[HSE06] Ta2NiSi2 [C2/m], (001) surface, 8.0 Å film: vacuum work function = 4.1 eV
[PBEsol] monoclinic Sn5BiSe6 [C2/m], (010) slab, film thickness 6.2 Å (remark: doubtful): vacuum work function = 4.2 eV
[optB88-vdW] YPdNiIn, (110)-oriented slab, thickness ≈ 9 Å: vacuum work function = 3.6 eV
[optB88-vdW] monoclinic TaNi5 [C2/m], (100) slab, film thickness 15.2 Å: vacuum work function = 4.5 eV
[HISS+SOC] tetragonal Ta2Nb [I4/mmm], (100) slab, film thickness 11.5 Å: vacuum work function = 3.7 eV
[HISS+SOC] monoclinic TaSn2PtSe8 [Pm], freestanding sheet, 2-layer stack: vacuum work function = 5.4 eV
[AM05] ZrTiSe2Te2, As-for-Te substitution (site 4 of 4) in a sheet, 1 of 12 replaced: vacuum work function = 5.2 eV
[PBEsol+D3(BJ)] tetragonal Sr2Cu [I4/mcm], (101) slab, film thickness 12.9 Å: vacuum work function = 2.6 eV
[HSE06] Hf5MoN6 [P-62m], (10-10) surface, 13.8 Å film: vacuum work function = 3.8 eV
[HSE06] hexagonal Mg2Rh [P-62m], (10-10) slab, film thickness 6.5 Å: vacuum work function = 4.0 eV
[r²SCAN] BaIrPdO6 [P312], (11-20) surface, 7.8 Å film: vacuum work function = 5.9 eV
[r²SCAN] orthorhombic YB2C [Pbam], (010) slab, film thickness 6.8 Å: vacuum work function = 3.3 eV
[r²SCAN] Cu2Al [P-3m1], (11-20) surface, 8.2 Å film: vacuum work function = 4.7 eV
[r²SCAN] tetragonal HfTiNb2Ge2 [I4mm], (100) slab, film thickness 3.8 Å: vacuum work function = 3.9 eV
[PBEsol] Sn, (110) film, about 8 Å thick, with Bi for the outermost Sn: vacuum work function = 4.0 eV
[v2-sregTM] tetragonal Cr3Mn4 [I4/mmm], (001) slab, film thickness 9.7 Å: vacuum work function = 4.2 eV